DFT results

| Crystal | System | Method | Remark | Result |
|---|---|---|---|---|
| Pca21-phase HfO2 doped with 12.5% La and 6.25% Ce (cation-site basis) and containing 3.12% compensating O vacancies (O-site basis) | 0 GPa, Hf26La4Ce2O62 quasirandom supercell, single configuration | PBEsol | the polar phase is strongly distorted | tr(ε^S)/3 (static, relative) 26.7; static k value along the long a-axis at fixed strain 23.8; ε22^S (static) 27.6; low-frequency dielectric constant along [001], the polar axis, at constant strain 28.8 |
| vacancy-compensated Ni-doped HfO2 (monoclinic, P21/c) with 6.25% Ni on cation sites and 3.12% vacancies on O sites | 0 GPa, Hf30Ni2O62 quasirandom supercell, single configuration | HSE06 | - | tr(ε^S)/3 (static, relative) 16.3; lowest principal static dielectric constant at constant strain 14.0; middle eigenvalue of the static dielectric tensor at fixed strain 16.9; largest principal static dielectric constant at fixed strain 18.0 |
| noncentrosymmetric orthorhombic Pca2₁ polymorph of ZrO2 | (111)-oriented film, -3% biaxial strain | LDA | not checked against measurements | tr(ε^S)/3 (static, relative) 23.4; out-of-plane static dielectric constant at fixed strain 24.8; orientationally averaged ε∞ 5.52; static k value along the long a-axis at fixed strain 19.8; ε22^S (static) 24.4; low-frequency dielectric constant along [001], the polar axis, at constant strain 26.0 |
| niobium- and nitrogen-doped tetragonal Hf0.5Zr0.5O2 (space group P42/nmc) with Nb on 6.25% of the cation sites and N on 3.12% of the anion sites | 0 GPa, Hf15Zr15Nb2O62N2 quasirandom supercell, single configuration | HSE06 | the same calculation in r2SCAN+rVV10 missed its lab check; functionals disagree widely | tr(ε^S)/3 (static, relative) 55.9; lowest principal static dielectric constant at constant strain 18.8; middle eigenvalue of the static dielectric tensor at fixed strain 68.8; largest principal static dielectric constant at fixed strain 80.1 |